Simulation summary

With r2SCAN+rVV10, we obtain for P (Cmce) (black-phosphorus-type structure, axes a < c < b, in tension along [010], other stresses relaxed) a [100] lateral strain at a longitudinal tensile strain of 1% of 0.0 %, a [100] lateral strain at a longitudinal tensile strain of 2.5% of -0.1 % and a [100] lateral strain at a longitudinal tensile strain of 5% of -0.2 %. With DFT (r2SCAN), we obtain for AlAs (F-43m) (under a constant hydrostatic pressure of 4 GPa, in tension along [111], other stresses relaxed, stress and strain counted from the hydrostatic state) a [1-10] lateral strain at a longitudinal tensile strain of 1% of -0.2 %, a [1-10] lateral strain at a longitudinal tensile strain of 2.5% of -0.6 %, a [1-10] lateral strain at a longitudinal tensile strain of 5% of -1.0 %, a [1-10] lateral strain at a longitudinal tensile strain of 7.5% of -1.5 %, a [1-10] lateral strain at a longitudinal tensile strain of 10% of -1.8 % and a [1-10] lateral strain at a longitudinal tensile strain of 12.5% of -2.1 %. With DFT (r2SCAN), we obtain for NiSi2 (Fm-3m) (fluorite-type structure, in tension along [111], other stresses relaxed) a lateral strain normal to both the tensile axis and [1-10] at 1% elongation of -0.2 %, a lateral strain normal to both the tensile axis and [1-10] at 2.5% elongation of -0.6 %, a lateral strain normal to both the tensile axis and [1-10] at 5% elongation of -1.3 %, a lateral strain normal to both the tensile axis and [1-10] at 7.5% elongation of -2.0 %, a lateral strain normal to both the tensile axis and [1-10] at 10% elongation of -2.5 % and a lateral strain normal to both the tensile axis and [1-10] at 12.5% elongation of -3.0 %. Calculations on Ag3Sn (Pmmn, no. 59) (D0a, cell axes b < c < a, [001] uniaxial tensile loading, transverse and shear stresses relaxed) with DFT (r2SCAN) (remark: past the first instability in r2SCAN) yield a lateral strain normal to both the tensile axis and [100] at 17.5% elongation of -6.4 %, a lateral strain normal to both the tensile axis and [100] at 20% elongation of -7.4 %, a lateral strain normal to both the tensile axis and [100] at 22.5% elongation of -8.3 %, a lateral strain normal to both the tensile axis and [100] at 25% elongation of -9.3 % and a lateral strain normal to both the tensile axis and [100] at 27.5% elongation of -10.4 %. Calculations on FeAl (iron monoaluminide) (Pm-3m, no. 221) ([111] tensile deformation with full transverse and shear relaxation) with DFT (r2SCAN) (remark: a lower, probably false magnetic state was set aside; run without spin, though a magnetic state lies lower at the highest stress) yield a lateral strain normal to both the tensile axis and [1-10] at 15% elongation of -2.8 %. With DFT (r2SCAN), we obtain for an ordered alloy with Ni substituting for 1 of 16 W atoms in W (tungsten) (Im-3m, no. 229) (charge-neutral W15Ni cell with Pm-3m symmetry, uniaxial tensile loading along [100], all other stress components relaxed to zero) a lateral strain normal to both the tensile axis and [010] at 13.5% elongation of -4.3 %, a lateral strain normal to both the tensile axis and [010] at 15% elongation of -4.9 % and a lateral strain normal to both the tensile axis and [010] at 17.5% elongation of -5.9 %. With DFT-PBEsol, we obtain for CoFe (equiatomic iron-cobalt) (Pm-3m, no. 221) ([111] tensile deformation with full transverse and shear relaxation) (remark: past the first instability in PBEsol) a lateral strain normal to both the tensile axis and [1-10] at 20% elongation of -4.2 %, a lateral strain normal to both the tensile axis and [1-10] at 22.5% elongation of -4.6 %, a lateral strain normal to both the tensile axis and [1-10] at 25% elongation of -5.1 %, a lateral strain normal to both the tensile axis and [1-10] at 27.5% elongation of -5.6 %, a lateral strain normal to both the tensile axis and [1-10] at 30% elongation of -6.1 % and a lateral strain normal to both the tensile axis and [1-10] at 32.5% elongation of -6.6 %. With DFT (r2SCAN), we obtain for CdS (cadmium sulfide) (P6_3mc, no. 186) (hexagonal wurtzite, tensile loading parallel to [2-1-10], cell otherwise free to deform) a lateral strain normal to both the tensile axis and [0001] at 15% elongation of -8.8 %, a lateral strain normal to both the tensile axis and [0001] at 15.6% elongation of -9.4 %, a lateral strain normal to both the tensile axis and [0001] at 16.2% elongation of -9.9 %, a lateral strain normal to both the tensile axis and [0001] at 17.5% elongation of -10.9 %, a lateral strain normal to both the tensile axis and [0001] at 19.1% elongation of -12.5 % and a lateral strain normal to both the tensile axis and [0001] at 19.5% elongation of -13.0 %.